DFT results

DFT-LDA gives the (11-20) surface of PdSe (palladium selenide) (R3m) (21.2 Å film) a work function Φ of 5.4 eV.